Computed values

Task: estimate the rev-vdW-DF2 result for Al(N(CH3)2)2(acac) adsorbed on Al/Cu-terminated η2-CuAl(001) (axes b < c < a) (acac: acetylacetonate).
Answer: length of the longest C-O bond within the adsorbed species 1.49 Å, length of the longest Al-N bond within the adsorbed species 2.06 Å and length of the longest C-N bond within the adsorbed species 1.49 Å